DFT results

Task: estimate the transition-state theory on ωB97M-V//r²SCAN+rVV10 result for the reaction O-H* + MoO2Cl2 → O-MoO2Cl* + HCl at a full inhibitor layer of acetic acid (bound by AcOH + OH* → C2H3O2* + H2O; 3.4 per nm²), less one molecule per cell, on OH-terminated amorphous SiO₂ (4.1 OH nm⁻²) (cell footprint 1.45 nm², gas pressure set to 10 Pa) (remark: not checked against measurements; an unconfirmed saddle; one patch of a glass that a learned potential made; the separated products may be too high; the slab has a lower form; with estimated vibrations).
Answer: lg(r_net / s⁻¹) per site, competing pathways excluded, T = 250 °C -0.2, lg(r_net / s⁻¹) per site, competing pathways excluded, T = 400 °C -0.3 and lg(r_net / s⁻¹) per site, competing pathways excluded, T = 550 °C -0.3

Task: estimate the r²SCAN+rVV10 result for a C atom (in C2H8NSi; bonded to 3 H and N; C-N 1.48 Å) of reacted SiH3(NMe2) (split into C2H8NSi (on O and Zn) and H (on Ga)) on bare amorphous InGaZnO4 (coverage 0.86 per nm²) (remark: one small patch, and a learned potential made the glass; other products may be lower).
Answer: length of the C–H bond 1.09 Å and height z (z = 0 at the top heavy atom of the adsorbate-free surface) 0.7 Å